| compound | symmetry | system | theory | remark | Fermi velocity averaged over the Fermi surface [×10⁵ m/s] |
|---|---|---|---|---|---|
| costibite CoSbS | Pmn21, orthorhombic | r2SCAN-optimized geometry with lattice parameters a < b < c | DFT (PBEsol) | it has a gap, or nearly one, in some functional, so may be no metal | 2.65 |
| CsCl-type AuCd | - | after r2SCAN structural relaxation | DFT (PBEsol) | the lattice has imaginary phonons at 295 K in one or more functionals | 15.1 |
| TiAs | P63/mmc | r2SCAN structure | DFT (r2SCAN) | - | 3.25 |
| TiAs2 | Pnnm | r2SCAN structure, axes c < a < b | hybrid DFT (HSE06) | - | 4.38 |
| alpha-Ti | P63/mmc, hexagonal | after r2SCAN structural relaxation | hybrid DFT (HSE06) | the lattice has imaginary phonons at 295 K in one or more functionals | 4.78 |
| tetragonal Nb4CuSi | P4/mcc, tetragonal | after r2SCAN structural relaxation | r2SCAN + SOC | - | 2.86 |
| rhombohedral Ni3Pb2S2 | R-3m, rhombohedral | after r2SCAN structural relaxation | hybrid DFT (HSE06) | - | 5.93 |
| tetragonal CaRh2Ge2 | I4/mmm, tetragonal | after r2SCAN structural relaxation | DFT (PBEsol) | - | 6.66 |
| orthorhombic ScPtGa | Pnma, orthorhombic | crystal structure from r2SCAN, cell edges b, a, c in order of increasing length | LAK | - | 6.15 |
| tetragonal SrCu2Ge2 | I4/mmm, tetragonal | after r2SCAN structural relaxation | DFT (PBEsol) | - | 8.76 |
| ScRe2O6 | P21/c | r2SCAN structure, axes b < c < a | LAK | - | 2.64 |
| rutile TaO2 | P42/mnm, tetragonal | after r2SCAN structural relaxation | DFT (r2SCAN) | the lattice has imaginary phonons at 295 K in one or more functionals | 6.13 |